Calculated properties

Task: estimate the r2SCAN meta-GGA result for an O atom (bonded to 4 Zn; 3.06 Å from the defect) at an O vacancy (charge +2; the missing O was bonded to 1 In, 1 Ga and 1 Zn; nearest metals Zn at 2.3 Å, In at 2.6 Å, Ga at 2.7 Å, Zn at 3.2 Å and In at 3.4 Å) in amorphous InGaZnO4 (remark: not checked against measurements; a learned potential made the glass; without the cell's charged background, about 0.2 eV higher per unit of positive charge; with the core hole its sign may differ).
Answer: initial-state O 1s binding-energy shift (relative to its element's mean in the defect-free film) 0.25 eV and initial-state O 1s binding-energy shift (relative to the same atom without the defect) 0.06 eV